{"compound": "Si", "system": "Se-vacancy complex, Q = -1, S = 1/2, point group ~Cs", "method": "DD-PBE0 on HSE06 geometries", "remark": "sensitive to the k-mesh", "total spin-up minus spin-down population of the Se atoms [electrons]": 0.01, "total spin-up minus spin-down population of the Si atoms [electrons]": 0.99}